Calculations on crystalline BAs (F-43m) containing 6.25 Si_As impurities per hundred As sites (2.3×10²¹ cm⁻³) (neutral dopants in a periodic supercell, undoped r2SCAN lattice parameters, without SOC) with r²SCAN (remark: not checked against measurements) yield a Fermi level depth below the valence band maximum (undoped host, rigid-band approximation, same hole concentration) of 0.596 eV and a Fermi-level density of states N(EF) for the same number of holes in rigid host bands of 6.4e+21 per eV per cm³.
With r2SCAN molecular dynamics, we obtain for one impact of a neutral 5 eV Cl atom on bare Cu(111) (incident along the normal, on a line that passes 0.71 Å from Cu at the top and 1.90 Å from Cu at the top, slab at 0 K, depths below the host's highest atom, negative above it) (remark: the total energy wasn't well conserved; one trajectory, not a mean) a total kinetic energy of the slab atoms after 1.3 fs of 0.00 eV, a total kinetic energy of the slab atoms after 11.4 fs of 0.01 eV, a total kinetic energy of the slab atoms after 21 fs of 0.02 eV, a total kinetic energy of the slab atoms after 31.9 fs of 1.18 eV, a total kinetic energy of the slab atoms after 34.1 fs of 2.21 eV and a total kinetic energy of the slab atoms after 53.8 fs of 3.29 eV.
With ωB97X-D3(BJ), we obtain for the exchange reaction Sn(CH3)4(g) + Zn(C2H5)2(g) → Sn(C2H5)(CH3)3(g) + Zn(C2H5)(CH3)(g) an entropy of the singlet transition state relative to the separated reactants at 298 K and 1 bar of -189.9 J/(mol K) and a ZPE(TS) − ΣZPE(isolated reactants) for the singlet path of 3.3 kJ/mol.
With r2SCAN+rVV10, we obtain for the band of the symmetric Al-Si stretch of Si bonded to three Al and two C (mixed with the motion of the slab's own bonds; one mode per cell) at the reacting site after the step SiMe3* → SiMe2* + Me* (earlier: SiMe3(NMe2) dissociates at its bond to NMe2) on bare Al(111) (1.1 nm² cell) (remark: not checked against measurements; the product may have lower forms) a surface-normal component of the infrared intensity per cell of 0.1 km/mol.
With PBE0-D3(BJ)//ωB97X-D3(BJ), we obtain for the exchange reaction BBr2CH2CH3(g) + Zn(C2H5)2(g) → BBr(CH2CH3)2(g) + Zn(C2H5)Br(g) (remark: not checked against measurements) an enthalpic barrier at 298 K from infinitely separated reactants along the singlet reaction path of -3.9 kJ/mol.
Calculations on a free-standing 2.11 nm diameter [100] nanowire of CoAl (space group Pm-3m) (88 atoms per repeat, as Al44Co44) with PBEsol yield an average relaxation-induced bond strain with respect to the ideal as-cut geometry of -0.3 % and a max. NW cross-sectional width (nucleus to nucleus) of 20.3 Å.
With ωB97M-V/SMD//B3LYP-D4 with 12 explicit outer waters, we obtain for the aqueous-phase deprotonation step [Sr(C6H4O2)(H2O)6] → [Sr(C6H4O2)(OH)(H2O)5]⁻ + H⁺ (ligand, in any protonation state: catecholate) (remark: this method missed its lab check; the method's mean absolute error on like measurements is 1.6 log units; a species often fell apart among outer waters) an acid ionization constant (pK_a) at 25 °C of 14.4 and a ΔrG° at 25 °C of 82.2 kJ/mol.
Calculations on the transition state of the gas-phase oxidative addition Ir(hfac)(CO)2 + N2H4 → Ir(hfac)(NH2)2(CO)2 (singlet path; hfac: hexafluoroacetylacetonate) with ωB97X-D3(BJ) (remark: spin-contaminated) yield an absolute frequency of the imaginary mode of 707 cm⁻¹, a Hirshfeld charge of the first reactant fragment of -0.13 e and a magnitude of the net spin population on the first reactant's atoms of 0.38.
With rev-vdW-DF2 with HSE06 band edges, we obtain for H on F's site in orthorhombic YF3 (space group Pnma) (on the 8d site with 3 Y + 8 F neighbours at a mean 2.55 Å, with the pure elements as reservoirs) (remark: not checked against measurements) a ΔHf (EF = E_VBM + Eg/2) of 5.06 eV and a preferred defect charge q with the electron chemical potential at mid-gap of 0.00 e.
With RPBE on r2SCAN geometries, we obtain for interstitially incorporated Re in amorphous Ta75Si25 (inserted into the largest voids, then relaxed, average over sites) (remark: the same calculation in r2SCAN missed its lab check; a learned potential made the glass; some hops don't start from their lowest state; single hops understate the barrier to diffusion) a min Em (single hop) of 0.95 eV and an E_sol at the TS of the minimum-barrier hop (vs. bulk Re) of 1.97 eV.
With r²SCAN, we obtain for Cl in fcc Rh: grain-boundary diffusion, Σ9 (221)[1-10] symmetric tilt (remark: this method missed its lab check) a diffusion barrier of the Cl_RhV_Rh pair along [1-10] of 1.45 eV, a diffusion barrier of the Cl_RhV_Rh pair along [11-4] of 1.45 eV, a Cl interstitial/interstitialcy migration energy, [1-10] direction of 0.59 eV and a Cl interstitial/interstitialcy migration energy, [11-4] direction of 2.33 eV.
With RPBE-D3(0) on r2SCAN+rVV10 geometries, we obtain for one C atom interacting with a free-standing 1H-WS2 monolayer containing one V_S on its top face (remark: barely checked against measurements) a lowest-energy-site energy relative to adsorption on the pristine layer of -4.94 eV.
Calculations on an O atom (bonded to 2 In and 1 Ga; to 2 In and 2 Ga without the defect; 3.94 Å from the defect) at an O vacancy with one H 4.3 Å away (charge -1; as H on metal; the missing O was bonded to 2 In and 1 Ga; the metals nearest to the vacant site are In at 1.8 Å, In at 2.0 Å, In at 2.2 Å, In at 2.3 Å and In at 3.8 Å) in amorphous In-Ga oxide (In:Ga = 2:1) with r²SCAN (remark: not checked against measurements; a learned potential made the glass; it may ionize in a larger cell; metals trap two of the electrons, and in HSE06 such forms are almost never as stable as charge +1; without the cell's charged background, about 0.2 eV higher per unit of positive charge; with the core hole its sign may differ) yield an initial-state O 1s binding energy relative to the average for oxygen in the defect-free film of 0.03 eV and an O 1s binding energy shift without final-state effects, relative to the same atom in the absence of the defect of -0.18 eV.
With harmonic transition-state theory on RPBE//rev-vdW-DF2, we obtain for loss of one Cl atom from adsorbed Al(CH3)3Cl to the surface, forming Al(CH3)3* and Cl*, on Al-terminated NiAl(100) a log10 of the backward rate constant in site⁻¹ s⁻¹ at 300 °C and unit coverages of 8.8.
Calculations on Si(In)–v(P) in InP (charge state 0, Cs symmetry) with RPBE at r2SCAN's lattice yield a mean Si–P distance over 3 neighbors of the defect Si atom in a 64-site cell with one k-point of 2.363 Å.
With RPBE on r2SCAN+rVV10 geometries, we obtain for a zero-bias (short-circuit) wurtzite GaN(0001) capacitor with two SrO-terminated SrVO3(001) contacts (8-cation-layer film, SrVO3 (cubic perovskite) strained to the film lattice, abrupt monodomain model) (remark: the same calculation in r2SCAN+rVV10 missed its lab check; an electrode reconstructed; sensitive to spin; carriers spilled into the film in r2SCAN+rVV10, so barriers and fields reflect a pinned band edge, not the interface; includes any change in the interface's bonding) a ΔφBn on switching P from pointing toward the electrode to pointing away from it of 2.79 eV.
Calculations on a Cl atom (in ClSi; bonded to Si) of reacted Si2Cl6 (split into ClSi (on Ta), 5 × Cl (on Ta) and Si (on Ta)) on bare Ta(110) (coverage 0.81 per nm²) with r2SCAN ΔSCF on r2SCAN+rVV10 geometries (remark: its lab check passed, but had no case like this; other products may be lower) yield a binding energy of the Cl 2p3/2 photoemission line (zero at the Fermi level, calibrated using one measured line) of 198.76 eV.
Calculations on polar orthorhombic (Pca21) HfO2 with La on 6.25% of the cation sites and compensating vacancies on 1.56% of the O sites ((111) film at +3% biaxial strain, one quasi-random Hf30La2O63 cell, uniform polarization reversal with oxygen crossing the cation planes, through Pbcm) with HSE06 on r2SCAN+rVV10 geometries yield a calculated E_gap (at the transition state) of 5.12 eV.
Calculations on zinc blende Zn0.67Mg0.33O with Ga on 8.33% of the cation sites and compensating vacancies on 4.17% of the cation sites (stress-free, one quasi-random Zn26Mg16Ga4O48 cell) with r2SCAN+rVV10 (remark: not checked against measurements) yield a ΔE vs. wurtzite (B4) of 36.2 meV per formula unit.
Calculations on the recoil ejection of HfCl3 from the surface of Cl-modified a-HfO2 (O → 2 Cl, 5.0 per nm²), initially bare (outward-normal kick to the whole HfCl3 group, 1 Hf-O and 2 Hf-Cl bonds to the surface, Hf 1.94 Å below the highest atom, 1.19 nm² cell, 0 K) with RPBE on r2SCAN geometries (remark: not checked against measurements; a learned potential made the glass) yield a ΔE for removal of neutral HfCl3 to infinity (all atoms frozen) of 5.38 eV.
With HISS, we obtain for the Sb(Al) defect in rhombohedral perovskite AlLaO3 (spin state with total moment 0 μB for defect charge +2 and 1 μB for defect charge +1) (remark: one charge is never the lowest (negative U); this method missed its lab check) a transition level ε(2+/1+) measured from the VBM of 5.82 eV and a transition level ε(2+/1+) measured down from the CBM of 0.34 eV.
With TASK on r2SCAN+rVV10 geometries, we obtain for a shorted capacitor of wurtzite Al0.67Sc0.33N (0001) between Ti-ended TiN(111) electrodes (8 cation planes thick, ordered alloy with zigzag chains of the rarer cation, rock-salt TiN strained to fit the film, abrupt single-domain model, with Mo in place of the metal of the electrode's first plane at its top interface, polarized away from the top interface) (remark: the same calculation in HSE06 missed its lab check; the electrode is strained by up to 5.6%; an electrode reconstructed) an electron Schottky barrier height with polarization pointing away from the interface of 1.19 eV, a Φn (P pointing toward the interface) of 2.06 eV, a depth of the valence-band maximum below the electrode Fermi level (P away from the interface) of 2.82 eV and a hole SBH at the interface on the head side of the polarization vector of 1.95 eV.
With r2SCAN+rVV10 on rev-vdW-DF2 geometries, we obtain for an ordered monolayer of the phosphonic acid C6H7O3P (R-PO(OH)2 → RPO3H* + ½ H2, R = phenyl) on bare Pd(111) substrate (4.36 × 10¹⁴ molecules/cm², 2 per cell) (remark: not checked against measurements; r2SCAN+rVV10's magnetism here may be an artefact) a work function Φ of the uncoated substrate of 5.34 eV.
Calculations on an O atom (bonded to 2 Ga; 3.75 Å from the defect) at interstitial H (charge -1; as a hydroxyl; nearest metals Ga at 2.4 Å, Ga at 2.5 Å, Ga at 2.7 Å, Ga at 2.7 Å and Ga at 2.8 Å) in amorphous Ga2O3 with HSE06 on r2SCAN geometries (remark: such values missed their lab check; a learned potential made the glass; metals trap two of the electrons) yield a ¹⁷O quadrupole coupling C_Q (eQV_zz/h) of -5.96 MHz.
Calculations on diamond(111), with one H on each top C atom, after adsorbing 6.8 HF per nm² (cell area 0.88 nm²) with rev-vdW-DF2//r2SCAN+rVV10 (remark: a rebuilt layer, which a real surface needn't reach; r2SCAN+rVV10 missed its lab check on level shifts) yield a modification-induced vacuum level shift, measured against the potential deep inside the slab of 0.89 eV.
Calculations on the Ir(In) defect in bixbyite In2O3 (space group No. 206) (charge +2, spin 1, on the In site with 6 O at a mean 2.18 Å, about Ci symmetry, nucleus: In with 6 O at 2.10 to 2.41 Å, 3.39 Å from the atom with the most spin, mean of 2 alike) with r2SCAN on HSE06 geometries (remark: the isotropic part lacks core polarization) yield an isotropic part of the ¹¹⁵In hyperfine interaction of 49.3 MHz and a ¹¹⁵In anisotropic HF coupling A_aniso (A∥ = A_iso + 2A_aniso) of 4.07 MHz.
Calculations on Cu migration by the interstitial mechanism in RhSi (space group Pnma) (axes b < a < c) with RPBE on r2SCAN geometries (remark: not checked against measurements) yield an Em along [010] of 0.89 eV, an in-plane migration barrier, (100) plane of 1.41 eV, a barrier to long-range 3D migration of 1.64 eV and a solution energy at the highest saddle point, relative to bulk Cu of 2.84 eV.
Calculations on diffusion of the interstitial N along the coincidence interface of RuAl(110) with N-terminated TiN(111) (near-coincidence 13:21 cell, rotated through 11.3°, TiN layer under 1.7% and -1.2% in-plane strain) with r²SCAN (remark: this method missed its lab check; an idealized interface) yield an E_seg relative to the same defect in bulk RuAl (negative = bound) of -0.19 eV.
With r2SCAN-D4/SMD//B3LYP-D4, we obtain for Al-O bond breaking by HF(aq) in Al2O3 modeled as an AlCl2(H2O)-OAl(OH)2(H2O) cluster (3 additional explicit water molecules, 1 M etchant, pathway in which the metal first binds the incoming group) (remark: this method missed its lab check; the change with temperature is unreliable; the metal has fewer neighbors than in many solids, so may react far more easily than its film; the metal may hold too few waters; ωB97M-V's barriers on metals are below measured ones; forms with a further bridge, which can be much lower, were left out) a lg(k/s⁻¹) per bond from Eyring theory at 80 °C and c(etchant) = 1 mol/L of 6.9.
With HSE06, we obtain for Na(Mg)–Na(Mg) in MgO (charge -1, spin 1/2, about C2v symmetry, nucleus: O with 6 Mg at 2.11 to 2.19 Å, 2.64 Å from the atom with the most spin) (remark: HSE06, which gave the structure, may spread the hole too far) an isotropic ¹⁷O HFCC of -22.5 MHz, a ¹⁷O anisotropic HFCC A_aniso (A∥ = A_iso + 2A_aniso) of -32.6 MHz, a ¹⁷O CQ of -3.83 MHz, a ηQ of 0.14, an integrated spin magnetization in the atom's Voronoi volume of 0.198 electrons and a s-orbital spin population in the atom's PAW sphere of 0.004 electrons.
Calculations on monoclinic ZrO2 (P21/c) containing Al dopants clustered on neighbouring sites at 12.5% of the cation sites, with vacancies on 3.12% of the O sites compensating their charge (supercell of Zr28Al4O62, σij = 0 for all components) with r2SCAN+rVV10 (remark: not checked against measurements) yield a B_VRH of 191 GPa and a modulus of rigidity (Hill average) of 81 GPa.
With PBEsol, we obtain for the band of the N-Si stretch of SiH bonded to two N and O (mixed with the symmetric N-C stretch of CH3 bonded to N; one mode per cell) at the reacting site after the step Hf-O-H* + SiH(NMe2)3 → Hf-O-SiH(NMe2)2* + HNMe2 (earlier: HfCl4 binds at O-H and loses Cl as HCl, then H2O replaces the grafted group's Cl with OH, releasing HCl (three times)) on Q³ α-cristobalite SiO2(101) surface (4.9 SiOH nm⁻²) (simulation cell of 1.6 nm²) (remark: the product may have lower forms) an average length of the bonds undergoing the stretching vibration of 1.814 Å.